r2SCAN0 gives wurtzite aluminium nitride (space group P6₃mc) a calculated minimum vertical band gap of 6.643 eV. Measurements on it find a band gap of 6.2 eV (adamantine, 300 K).
PBE+D3 predicts that LaBiIn2O6 (space group P-3m1) has a calculated minimum vertical band gap of 2.361 eV.